Simulation summary

r2SCAN+rVV10 run on Hf2PtNiSi2 (R3m), (11-20) surface, 6.3 Å film finished: surface energy = 2.55 J/m²
r²SCAN run on rhombohedral Zn2Co3Nb2(11-20) surface (R-3m), 10.5 Å film finished: density of states within about 0.2 eV of the Fermi level = 0.556 states/eV per atom, spin polarisation near the Fermi level = -1.77 %, largest spin moment on one atom = 1.536 μB